First-principles data

At the r²SCAN level, Sc2Ir3PdSi4 [P-4m2] shows an electronic DOS in a window of about ±0.2 eV centered on the Fermi energy of 0.373 states/eV per atom, a G_VRH of 57.01 GPa, a Hill-averaged Young's modulus of 155.3 GPa, an elastic tensor component C11 of 243.1 GPa, an elastic tensor component C12 of 137.3 GPa and an elastic tensor component C13 of 162.8 GPa.

According to r²SCAN, TiNbMo2O6 [R3] has an electronic DOS in a window of about ±0.2 eV centered on the Fermi energy of 0.199 states/eV per atom, a spin polarization near the Fermi level of -90.04 % and a largest local magnetic moment (spin contribution) of 1.848 Bohr magnetons.

According to r²SCAN, Y4LuP5 [I4/m] ((001) biaxial strain, ε = +2%) has an electronic DOS in a window of about ±0.2 eV centered on the Fermi energy of 0.066 states/eV per atom, a ΔE vs. the undeformed cell of 11.88 meV atom⁻¹ and an average in-plane stress (tensile positive) of 4.117 GPa.

According to r²SCAN, MnPt2Al [Cmmm] (remark: not the ground state) has an electronic DOS in a window of about ±0.2 eV centered on the Fermi energy of 0.265 states/eV per atom, a mean carrier speed at the Fermi energy of 7.382 10⁵ m/s, a spin polarization near the Fermi level of 14.09 %, a largest local magnetic moment (spin contribution) of 4.118 Bohr magnetons and an orbital moment of the most magnetic element of 0.030 Bohr magnetons.

According to r²SCAN, FeNiMn2O6 [R3] (remark: not the ground state) has an electronic DOS in a window of about ±0.2 eV centered on the Fermi energy of 0.231 states/eV per atom, a spin polarization near the Fermi level of -92.74 % and a largest local magnetic moment (spin contribution) of 3.818 Bohr magnetons.

At the HSE12s+SOC level, Sr2ZrPt3Sb4 [P-4m2] ((001) biaxial strain, ε = +2.4%) shows an electronic DOS in a window of about ±0.2 eV centered on the Fermi energy of 0.329 states/eV per atom.

According to HSEsol+SOC, Lu2SiSe [R-3m] has an electronic DOS in a window of about ±0.2 eV centered on the Fermi energy of 0.143 states/eV per atom.

At the HISS level, MgYCu2 [Fm-3m] shows an electronic DOS in a window of about ±0.2 eV centered on the Fermi energy of 0.682 states/eV per atom and a mean carrier speed at the Fermi energy of 5.623 10⁵ m/s.

According to r²SCAN, Zr4P3O [Cmmm] has an electronic DOS in a window of about ±0.2 eV centered on the Fermi energy of 0.514 states/eV per atom.

At the PBEsol level, KRuO3 [R-3] ((0001) biaxial strain, ε = +4.5%) (remark: doubtful: the average over energy may be far from the value at the Fermi level itself, and can even change the other way) shows an electronic DOS in a window of about ±0.2 eV centered on the Fermi energy of 0.531 states/eV per atom.

At the TM level, La4As2SbBi [P2/m] shows an electronic DOS in a window of about ±0.2 eV centered on the Fermi energy of 0.135 states/eV per atom.

At the rVV10 level, VS3 [Cmcm] (with the lattice vectors of NbS3) shows an electronic DOS in a window of about ±0.2 eV centered on the Fermi energy of 0.370 states/eV per atom, a spin polarization near the Fermi level of 98.26 % and a largest local magnetic moment (spin contribution) of 1.045 Bohr magnetons.

At the PBEsol level, Lu4SiSe3 [I4/mmm] (with the lattice vectors of Y4SiSe3) shows an electronic DOS in a window of about ±0.2 eV centered on the Fermi energy of 0.336 states/eV per atom.

According to r²SCAN, Ca6Tl2O [Fm-3m] has an electronic DOS in a window of about ±0.2 eV centered on the Fermi energy of 1.002 states/eV per atom, an elastic tensor component C11 of 27.18 GPa, an elastic tensor component C12 of 41.67 GPa and an elastic tensor component C44 of 34.55 GPa.

According to BEEF-vdW, orthorhombic copper germanium selenide has an electronic DOS in a window of about ±0.2 eV centered on the Fermi energy of 0.145 states/eV per atom.

At the HSE06 level, SbInPAs [R3m] (remark: doubtful: the cells may differ in a second way, such as a distortion that only some of them made, so their differences needn't come from the stated change) shows an electronic DOS in a window of about ±0.2 eV centered on the Fermi energy of 0.064 states/eV per atom.

At the mBEEF level, LaCoGe [P4/nmm] ((001) biaxial strain, ε = -0.75%) shows an electronic DOS in a window of about ±0.2 eV centered on the Fermi energy of 0.556 states/eV per atom, a spin polarization near the Fermi level of 5.42 % and a largest local magnetic moment (spin contribution) of 0.646 Bohr magnetons.

According to mTASK, cobalt diselenide [C2/m] has an electronic DOS in a window of about ±0.2 eV centered on the Fermi energy of 0.273 states/eV per atom.

According to LDA, Mn2Ag [I4/mmm] (remark: not the ground state) has an electronic DOS in a window of about ±0.2 eV centered on the Fermi energy of 0.792 states/eV per atom, a mean carrier speed at the Fermi energy of 3.167 10⁵ m/s, a spin polarization near the Fermi level of -2.09 % and a largest local magnetic moment (spin contribution) of 3.192 Bohr magnetons.

At the r2SCAN+rVV10 level, Hf3Au [P4/mmm] shows an electronic DOS in a window of about ±0.2 eV centered on the Fermi energy of 0.768 states/eV per atom and a mean carrier speed at the Fermi energy of 2.774 10⁵ m/s.

At the SCAN level, PtIrGeSi [Pm] shows an electronic DOS in a window of about ±0.2 eV centered on the Fermi energy of 0.142 states/eV per atom.

According to PBEsol+U, Ba2Cu2PSbF2 [P4mm] (with the lattice vectors of Ba2Cu2AsSbF2) has an electronic DOS in a window of about ±0.2 eV centered on the Fermi energy of 0.358 states/eV per atom.

According to HSE06, Sr2HfSnSe6 [P4mm] has an electronic DOS in a window of about ±0.2 eV centered on the Fermi energy of 0.227 states/eV per atom.

According to optB88-vdW, manganese disulphide [P63mc] ((0001) biaxial strain, ε = -3.6%) has an electronic DOS in a window of about ±0.2 eV centered on the Fermi energy of 0.462 states/eV per atom, a spin polarization near the Fermi level of -18.66 % and a largest local magnetic moment (spin contribution) of 2.613 Bohr magnetons. Experimentally, unstrained MnS2 (pyrite, Pa-3) has an ordered moment of 5 μB (for Mn).

According to optB88-vdW, InBi2 [P6/mmm] (+0.8% uniaxial strain along [1-100]) has an electronic DOS in a window of about ±0.2 eV centered on the Fermi energy of 0.526 states/eV per atom.

At the PBEsol level, Co2HfSi2 [I4/mmm] (remark: doubtful: the average over energy may be far from the value at the Fermi level itself, and can even change the other way) shows an electronic DOS in a window of about ±0.2 eV centered on the Fermi energy of 0.509 states/eV per atom.

According to SOGGA, Pd5Li [Cmmm] (with the lattice vectors of Pd5Cu) has an electronic DOS in a window of about ±0.2 eV centered on the Fermi energy of 1.184 states/eV per atom.

According to vdW-DF2, Ta4Pd [Fmmm] has an electronic DOS in a window of about ±0.2 eV centered on the Fermi energy of 1.064 states/eV per atom.

At the r²SCAN level, Sb4SeTe5 [Imm2] shows an electronic DOS in a window of about ±0.2 eV centered on the Fermi energy of 0.612 states/eV per atom.

According to r2SCAN+SOC, Ta2Re4W [C2/m] has an electronic DOS in a window of about ±0.2 eV centered on the Fermi energy of 0.626 states/eV per atom.

According to HSE06, B2 CaCd [Pm-3m] has an electronic DOS in a window of about ±0.2 eV centered on the Fermi energy of 0.557 states/eV per atom and a mean carrier speed at the Fermi energy of 8.450 10⁵ m/s.

According to PBEsol, CaCoPd2Ga4 [R-3m] (with the lattice vectors of CaCoNi2Ga4) has an electronic DOS in a window of about ±0.2 eV centered on the Fermi energy of 0.487 states/eV per atom.